Formula	Space group	System	Theory	Remark	Result
Y2ScAlN4	Pmmm	-	HSE	-	computed band-gap energy 1.5 eV
HfAuCu4	F-43m	-	r²SCAN	-	DOS within ~0.2 eV of E_F 0.484 states/eV per atom
Ni5Al2In	Cmmm	-	PET-OMat-S (machine-learned potential)	-	lowest optical-branch frequency at the BZ center (negative for an imaginary mode) 97.62 cm-1
Ga2Al3O8	C2/m	-	MACE-MPA-0 (machine-learned potential)	-	E_f -2.5 eV per atom
GdCoPb5	P4/mmm	+2% biaxial strain in the (001) plane	HSE	-	cell volume per atom 28 Å³ per atom
MnNiTe	R3m	-	PBEsol+SOC	-	largest local spin magnetic moment μ_spin 3.837 Bohr magnetons; maximum magnitude of the site-projected orbital moment 0.024 Bohr magnetons
Cd3SeTe2	I4/mmm	at 3 GPa	BEEF-vdW	-	DOS within ~0.2 eV of E_F 0.380 states/eV per atom
Ir4Au5	I4/mmm	-	GGA-PBEsol	-	cell volume per atom 16 Å³ per atom
CaIrO3 (calcium iridate)	P6_322	+1.5% biaxial strain in the (0001) plane	GGA-PBEsol	doubtful	strain-induced change in total energy 3.456 meV per atom
C7H10N2O2	P-1	at 2 GPa	r²SCAN+D3(BJ)	-	lowest optical-branch frequency at the BZ center (negative for an imaginary mode) 79.99 cm-1
UPt4B	P6/mmm	+0.5% biaxial strain in the (11-20) plane	PBEsol+SOC	-	total magnetic moment per atom 0.3 μB/atom
Pb3O4 (red lead)	Pbam	at 3 GPa	HISS	-	computed lowest direct band-gap energy E_dir 2.654 eV; m_h* (harmonic average over directions) 0.420 mₑ
KLiTlSb	R3m	-	GGA-PBEsol	doubtful	static ε_r 17
In3Ga2As3Sb2	Imm2	-	r²SCAN	-	E_f -0.3 eV per atom
Pd3Ni3Ag2AuSn6	R3	+2% biaxial strain in the (10-10) plane	r²SCAN	-	cell volume per atom 18 Å³ per atom
Ti4CoCu	P4/mmm	-	GGA-PBEsol	-	cell volume per atom 14 Å³ per atom
Ba2FeH6	Fm-3m	-	GGA-PBEsol	-	elastic tensor component C44 17.22 GPa; median photon energy of the optical transitions 6.354 eV; Voigt-Reuss-Hill Poisson ratio ν_VRH 0.300; longitudinal sound velocity v_l (polycrystalline) 3.977 km s⁻¹; transverse acoustic velocity v_T in polycrystalline form 2.127 km s⁻¹; Debye temperature from elastic constants 301.3 K
YWO4	Cmmm	-1.5% biaxial strain in the (010) plane	r²SCAN	-	DOS within ~0.2 eV of E_F 0.430 states/eV per atom; mean in-plane stress (negative in compression) -8.579 GPa
FrRb2SbTe4	I-42m	-	GGA-PBEsol	-	CBM effective mass 0.46 mₑ
AgSb2F12 (silver(II) hexafluoroantimonate)	P-1	-	HSE06+D3(BJ)	-	computed band-gap energy 0.0 eV
SiH4 (silane)	C2/c	-	DFT-LDA	-	median photon energy of the optical transitions 8.087 eV; m_h* (harmonic average over directions) 1.494 mₑ
Mn6In2N	P4/mmm	-	r²SCAN	-	total magnetic moment per atom 2.4 μB/atom
Ni2AgIn2	P3m1	-	GGA-PBEsol	-	E_f -0.1 eV per atom
K3AsS4 (potassium thioarsenate)	I-43m	on the lattice of Rb3AsS4	GGA-PBEsol	-	m_h* (harmonic average over directions) 1.645 mₑ